Calculated properties

* Pb2Si3Ge5 (Imm2): GGA-PBEsol density of states within about 0.4 eV of the Fermi energy 0.110 states/eV per atom
* 4H-carborundum(10-10) slab, 10.7 Å layer with hydrogen surface passivation: GGA-PBE E_vac − E_CBM 2.44 eV
* cubic gallium monophosphide(110) slab, 7.8 Å thick film: PET-OMat-S+D3(BJ) (machine-learned potential) γ_surf 1.02 J m-2 [observed: surface energy 1.9 J/m² (zinc-blende, (110) face)]
* Zr2CSn MAX phase (P63/mmc), (11-20) surface, 8.4 Å film: r²SCAN work function φ 3.48 eV